Computed values

KBiTe$_{2}$ (space group #227) was studied in DFT-r2SCAN, where its mass per unit volume equals 5.66 g/cm³, its energy relative to competing phases equals 20 meV/atom and its atomisation energy per atom equals 2.63 eV atom⁻¹.
A (110) slab of ScNi (space group #221) (no spin) was studied in DFT-r2SCAN, where its electron work function equals 3.58 eV.